DFT results

Hf_Si in β-Si3N4 (#176) (neutral, 1e20 defects/cm³, averaged over directions) was studied in HSE06 (partly with r2SCAN force constants) + T-matrix and Boltzmann transport (remark: the same calculation in r2SCAN missed its lab check; this method makes the pure crystal's conductivity far too high), where its increase in inverse thermal conductivity at 300 K equals 13 m K/kW.